DFT results

Crystal  Symmetry  Case  Theory  Remark  Electron affinity [eV]  observed
hexagonal indium monosulfide  P-6m2, No. 187  2D sheet, thickness of 4 layers  LDA  -  5.21  -
3R-molybdenum disulphide  R3m, No. 160  2D sheet, thickness of 3 layers  HSE06@PBE  doubtful  3.89  MoS2 (P63/mmc): electron affinity 4 eV
AgInS2  Pna21  (100) surface, 10.5 Å film  r²SCAN  -  4.71  -
antifluorite lithia  -  (111)-oriented surface, 15.9 Å thick  HSE06@PBE  -  0.89  -
BaHgO2  R-3m  (11-20) surface, 6.3 Å film  PBE  -  2.09  -
Ge2SSe  -  neutral Se vacancy in a sheet, 32-atom cell  LDA  -  3.83  -
Ruddlesden-Popper Ba2ZrO4  -  (001)-oriented surface, 20.2 Å thick  vdW-DF-cx  -  0.38  -
monoclinic aluminium phosphate  P21, No. 4  (001)-oriented surface, 4.5 Å thick  HSE06  -  2.23  -
corundum-type indium(III) oxide  -  (0001)-oriented surface, 4.9 Å thick  revPBE  -  4.10  In2O3 (Ia-3): electron affinity 4.45 eV
monoclinic BaGa2As2  P21/c, No. 14  (010)-oriented surface, 19.7 Å thick  BLYP+D3  -  2.03  -
chalcopyrite beryllium silicon nitride  -  (110)-oriented surface, 10.1 Å thick  PBE  -  3.70  -
monoclinic scandium aluminate  C2/m, No. 12  (001)-oriented surface, 19.2 Å thick  PBE  -  2.25  -
AlGaN2  P3m1  (11-20) surface, 4.8 Å film  HSE06@PBE  -  3.59  -
romarchite (stannous oxide)  -  2D sheet, thickness of 3 layers  revPBE+D3  -  3.55  SnO (P4/nmm): electron affinity 3.8 eV (printed film about 4 nm thick, UPS)
GeSi3  Pmma  (110) surface, 6.9 Å film, hydrogen-capped  LDA  -  3.74  -
silver(I) chloride  -  (110)-oriented slab, ~10 Å thick, outermost Ag replaced by Au  vdW-DF-cx  -  5.57  -
orthorhombic ordered Si0.5Ge0.5O2  C2221, No. 20  (110)-oriented surface, 15.0 Å thick  PBEsol  -  4.33  -
orthorhombic Ge5Si  Imm2, No. 44  (100)-oriented surface, 4.0-Å-thick slab passivated with hydrogen  PBE  -  2.96  -
trigonal ordered Cd0.5Zn0.5Se  P3m1, No. 156  (11-20)-oriented surface, 12.4 Å thick  HSE06@PBE  -  4.01  -
Ga6Se5S  -  sheet  PBE+D3(BJ)  doubtful  3.79  -
monoclinic BiSbTe3  P21/m, No. 11  2D sheet, 1 monolayer  PBE+D3(BJ)  -  4.21  -
NaLiCl2  R-3m  (11-20) surface, 11.3 Å film  PBE  -  1.68  -
tetragonal tin(II) fluoride  P41212, No. 92  (001)-oriented surface, 15.0 Å thick  RPBE  -  2.53  -
Al3NPAs  P3m1  (11-20) surface, 3.7 Å film  HSEsol  -  3.64  -